DFT results

* MgZn7Se8 (F-43m), Ni on Zn's site, an ordered alloy, on the 24g site with 4 Se neighbours at a mean 2.46 Å: HSE06 Ni–Se nearest-neighbour bond length for charge 0 2.42 Å, nickel displacement from the lattice site in the 0 charge state 0.09 Å, Ni–Se nearest-neighbour bond length for charge -1 2.43 Å, nickel displacement from the lattice site in the -1 charge state 0.07 Å